First-principles data

Task: estimate the DD-r²SCAN result for a V_O-N_O pair in monoclinic hafnium dioxide (P21/c, no. 14) (O sites with 4 Hf ligands, mean bond length 2.20 Å, and 3 Hf ligands, mean bond length 2.08 Å, net spin moment 1 μB when the charge is +2 and 0 μB when it is +1, metastable geometry at charge +2) (remark: one charge is never the lowest (negative U); such values missed their lab check).
Answer: vertical emission energy if radiative (electron capture at charge +2) 3.91 eV and vertical photoionization energy (electron release from charge +1) 6.45 eV